- corundum-type In2O3 (R-3c), (0001) surface, 9.7 Å film: DFT (PBEsol) EA 5.17 eV [measured: In2O3 (Ia-3): electron affinity 4.5 eV]
- Pb5CdSe6 (C2/m), (010) surface, 12.8 Å film: hybrid DFT (HSE06) EA 3.37 eV
- RhNaRb2Cl6 (P-3m1), (10-10) slab, 6.0 Å slab: hybrid DFT (HSE06) EA 2.82 eV
- AgBaF5 (P-1), (001) slab, 7.6 Å slab: DFT (r2SCAN) EA 6.80 eV
- NpO2F2 (R-3m), sheet, 3 layers: HSE06+D3(BJ) EA 6.06 eV
- Sn3K2Te5 (C2/m), (100) slab, 6.8 Å slab: DFT (PBEsol) EA 3.45 eV
- MgBeZnTe3 (P3m1), (11-20) surface, 8.5 Å film: r2SCAN+D3(BJ) EA 3.03 eV
- CsClF6 (R-3m), (11-20) surface, 14.3 Å film: PBEsol+D3 EA 4.61 eV
- disilicon carbide (Si2C) (I41/amd), (110) slab, 4.6 Å slab: hybrid DFT (HSE06) EA 5.10 eV
- vanadium(III) oxyfluoride (VOF) (P41212), (001) slab, 9.1 Å slab: HSE12 (remark: doubtful: this k-mesh is coarse for a metal) EA 2.80 eV
- Zn6S5Se (C2), (100) slab, 5.7 Å slab: DFT (LDA) EA 3.80 eV
- Sr5Se4Te (I4/m), (100) slab, 5.0 Å slab: HSE12s+SOC EA 1.86 eV
- cesium hexafluoroplatinate(IV) (Cs2PtF6) (P-3m1), (11-20) slab, 9.3 Å slab: HSE03 EA 3.29 eV
- AlBaSiF (P4/nmm), (101) slab, 11.5 Å slab: SCAN+rVV10 EA 3.85 eV
- thallium manganese chloride (TlMnCl3) (Pnma), (010) slab, 5.6 Å slab: DFT (PBEsol) EA 4.11 eV
- ThLa2CaN4 (I4/mmm), (100) slab, 12.8 Å slab: DFT (r2SCAN) EA 1.69 eV
- Al2PAs (Pmn21), (100) slab, 5.9 Å slab: hybrid DFT (HSE06) EA 4.23 eV
- GaIn3Se4 (Pm), sheet, 2L: rev-vdW-DF2 (remark: doubtful) EA 4.98 eV
- Ga2HgSe2 (C2/m), (010) slab, 3.7 Å slab: TM EA 3.75 eV
- 2H-silicon, (10-11) slab, 7.3 Å film with H-terminated surfaces: HSE12s EA 3.47 eV
- Bi2NiF8, sheet: HISS EA 3.76 eV
- TiGeN2O (Cc), (010) surface, 9.0 Å film: AM05 EA 3.04 eV
- TlOCl (Pmmn), sheet, 2 layers: r2SCAN+D3(BJ) EA 6.55 eV
- Al2SbBi (I-42d), (110) slab, 4.4 Å slab: hybrid DFT (HSE06) EA 3.44 eV